Crystal & Symmetry & Case & experimental value & Method & Remark & Result \\
\hline
Mn3As2O8 & P-1 & - & - & HSE06 & not the ground state & net magnetization 1.15 μ_B/atom \\
In4AlNSb4 & R3m & - & - & HSE06 & - & electronic density of states near the Fermi level (within about 0.2 eV) 0.111 states/eV per atom \\
La2Mn3ZnSi4 & P-4m2 & - & - & PBEsol & - & V/N 16.9 Å³/atom \\
ScInN$_{2}$ & R-3m & cell parameters taken from YScN$_{2}$ & - & r2SCAN & - & ⟨d$_{NN}$⟩ 2.337 Å; mean distance between the indium site and the 6 closest atoms 2.390 Å \\
NiAl & P2$_{1}$3 & - & NiAl (Pm-3m): formation enthalpy -117 kJ/mol & r2SCAN & - & formation energy -0.66 eV atom⁻¹ \\
In$_{6}$GaP$_{7}$ & R3 & - & - & HSE06 & - & V/N 24.8 Å³/atom \\
AlGa$_{2}$N$_{3}$ & Cmc2$_{1}$ & -4.5% [001] uniaxial strain & - & PET-OMAD-S (machine-learned potential) & - & V/N 10.8 Å³/atom \\
L12 Fe$_{3}$Ga & - & -0.75% [111] uniaxial strain & - & WC & - & net magnetization 1.74 μ_B/atom \\